Calculated properties

## HfWN2 (space group P-6m2, hexagonal), substitutional Cl impurity at the N site (ClN), 1/18 substitution
DFT-PBEsol results
substitution energy: 4.90 eV

## InGaAlP3 (space group Cm, monoclinic)
DFT-PBE results
calculated smallest direct gap: 1.474 eV

## silica(010) slab (space group Cc, monoclinic), thickness t = 13.2 Å
DFT-PBE results
electron affinity: 4.95 eV
experiment: SiO2 (amorphous): electron affinity = 0.9 eV (298 K)

## L21 MgNi2Sn
DFT-PBE results
formation energy: -0.28 eV/atom

## Cd2SeTe (space group R3m), In substituting for Cd (next to 1 Se and 3 Te), 1 in 14
DFT-r2SCAN results
calculated widest gap near the Fermi level: 0.676 eV
calculated gap between filled and empty levels: 0.000 eV

## Sc5InN6 (space group C2/m, monoclinic)
PET-OMat-S (machine-learned potential) results
formation energy: -1.58 eV/atom

## B1 lithium chloride(001) slab, thickness t = 7.6 Å
DFT-PBEsol results
calculated band gap: 5.81 eV
experiment: bulk LiCl (Fm-3m): band gap = 9.5 eV (approximate, exciton absorption not clearly separated, optical absorption)

## ZrPt2Se3Te3, sheet
DFT-r2SCAN results
lattice constant a: 3.860 Å
lattice constant b: 19.50 Å
height between the outermost atoms: 3.321 Å